compound	space group	case	functional	remark	result
Cd2SnPbGe2P2As2	P1	-	PET-OMAD-S (machine-learned potential)	-	bulk modulus 53 GPa
Pd2CuIn	I4/mmm	-	LDA	doubtful: it includes the strain energy of another functional's geometry	formation energy per atom -0.4 eV per atom
Nb3MoO6	R3	-	PET-OMat-S (machine-learned potential)	-	lowest ω_opt(Γ) (< 0 if imaginary) 144.2 1/cm
RuRhAl2	Fm-3m	in the RuNiAl2 lattice	LDA	-	near-Fermi-level density of states (DOS, window half-width ≈ 0.2 eV) 0.268 states/eV per atom; average band velocity magnitude at E_F 8.539 10⁵ m/s
Au6LiAg	Cmmm	uniaxial [010] strain of +1.5%	MACE-MPA-0 (machine-learned potential)	-	average volume per atom 18 Å³/atom
ordered In0.6Ga0.4P0.4Sb0.6	C2	-	r²SCAN	-	average volume per atom 29 Å³/atom
bronze-phase titanium dioxide	-	+0.75% shear deformation between [001] and [010]	r²SCAN	-	ΔE vs. the undeformed cell 0.133 meV atom⁻¹; shear stress 0.477 GPa
AlInGa4PAs5	Pmm2	-	DD-RSH-CAM	-	calculated band gap 1.6 eV